SrSn2S3 (space group I4/mmm) / r²SCAN / energy of formation: -1.1 eV per atom
ZrBH (space group R-3m) / PBEsol / energy of formation: -0.9 eV per atom
CdAlCl4 (space group P-1) / HSE06+D3 / energy of formation: -1.5 eV per atom
Fe2AsS3 (space group Pm) / r²SCAN / energy of formation: -0.4 eV per atom